Computed values

[HSE06 hybrid DFT] D03 Fe3Si, ε = -4.5% along [111], all other strain components zero: total magnetic moment per atom = 2.0 μB per atom; vs expt.: unstrained Fe3Si (D0_3, Fm-3m): saturation moment per atom 1.27 μB (6.5 K, bulk, prepared at 800 C)
[r2SCAN meta-GGA] CrNi3 (Pmmm), +1% biaxial strain in the (001) plane: total magnetic moment per atom = 0.9 μB per atom
[TM] CuHfF6 (R-3): total magnetic moment per atom = 0.1 μB per atom
[BEEF-vdW] D019 Fe3Ge, (0001)-plane biaxial strain: -3.6%: total magnetic moment per atom = 1.6 μB per atom; vs expt.: unstrained Fe3Ge (ε (hexagonal), P63/mmc): saturation moment per atom 1.65 μB
[WC] RbCrSe2 (#166), constrained to the CsCrSe2 lattice: total magnetic moment per atom = 0.8 μB per atom
[r2SCAN+D3(BJ)] ZrVS2Se2 (#187): total magnetic moment per atom = 0.2 μB per atom
[HSE06 hybrid DFT] Co2Pd2Ni3 (#8), +4.5% shear, axes [010] and [100] (remark: doubtful: the cells may be in different spin or electronic states, so their differences needn't come from the stated change): total magnetic moment per atom = 1.0 μB per atom
[PBE+U] Ba2CaV2O7 (Cmc21): total magnetic moment per atom = 0.0 μB per atom
[r2SCAN meta-GGA] LiNi2Ga3O8 (#8): total magnetic moment per atom = 0.1 μB per atom
[vdW-DF-cx] Lu2IrCo (#123), at p = 5 GPa: total magnetic moment per atom = 0.1 μB per atom
[MS0] CrCd3 (Pm-3m) (remark: not the ground state): total magnetic moment per atom = 1.0 μB per atom
[PBEsol+SOC] TiVHf2S8 (P-3m1): total magnetic moment per atom = 0.1 μB per atom